Simulation summary

At the r2SCAN+rVV10 level, BaGeO6Te (space group No. 188) shows a heat of formation of -2.02 eV/atom.
At the HSE06 level, Ga2GeO5 (space group Pnnm) shows a heat of formation of -1.87 eV/atom.
At the r2SCAN+rVV10 level, iron monoboride (FeB) (space group No. 63) shows a heat of formation of -0.28 eV/atom. As measured, FeB (Pnma) has a formation enthalpy of -17 kcal/mol (298 K).
According to r2SCAN, HfNTi (space group No. 109) has a heat of formation of -1.34 eV/atom.
At the r2SCAN level, MnZn5Zr6 (space group No. 71) shows a heat of formation of -0.25 eV/atom.
At the r2SCAN level, AuCuHf (space group No. 129) shows a heat of formation of -0.33 eV/atom.
According to r2SCAN+rVV10, Mg3Te2Se (space group Cmc21) has a heat of formation of -1.16 eV/atom.
According to r2SCAN, Ag2CdSe3SiTe (space group No. 8) has a heat of formation of -0.38 eV/atom.
At the r2SCAN level, PdTa2 (space group No. 69) shows a heat of formation of -0.23 eV/atom.
According to HSE06, Cu2P2Th (space group No. 164) has a heat of formation of -0.91 eV/atom.
At the r2SCAN level, F6InNi (space group No. 148) shows a heat of formation of -2.34 eV/atom.
According to r2SCAN, Co6Sc12Sn (space group No. 204) has a heat of formation of -0.26 eV/atom.
According to r2SCAN, Cd6Nd (space group No. 123) has a heat of formation of -0.20 eV/atom.
According to r2SCANh, Li2Nb4O11 (space group R-3c) has a heat of formation of -2.81 eV/atom.
According to r2SCAN+D4, TiMo5 (space group C2/m) has a heat of formation of -0.12 eV/atom.
At the r2SCAN level, Ga3AlP4 (space group I-42m) shows a heat of formation of -0.57 eV/atom.
According to r2SCAN+rVV10, BiLa2N (space group No. 129) has a heat of formation of -1.52 eV/atom.
According to r2SCAN+rVV10, Be2GeSiP4 (space group I-4) has a heat of formation of -0.40 eV/atom.
At the r2SCAN level, Ti2Mn3Ge (space group P63/mmc) shows a heat of formation of -0.29 eV/atom.
According to r2SCAN, CClLa (space group No. 12) has a heat of formation of -1.51 eV/atom.
According to HSE06, ordered ZnTe0.5S0.5 (space group No. 8) has a heat of formation of -0.75 eV/atom.
At the r2SCAN level, HfInNTi (space group No. 186) (no spin) shows a heat of formation of -1.16 eV/atom.
At the r2SCAN level, LiSmMo2O8 (space group I-4) shows a heat of formation of -2.60 eV/atom.
According to r2SCAN, potassium dititanate (K2Ti2O5) (space group No. 12) has a heat of formation of -2.91 eV/atom.